a-InGaZnO4, O atom (bonded to 3 In and 1 Zn; 3.98 Å from the defect) at interstitial H (charge +1; as a hydroxyl; nearest metals Ga at 2.5 Å, Ga at 2.6 Å, In at 2.6 Å, Ga at 2.9 Å and Zn at 3.1 Å) by HSE06 on r2SCAN geometries (remark: such values missed their lab check; a learned potential made the glass) → oxygen-17 quadrupolar coupling C_Q -2.09 MHz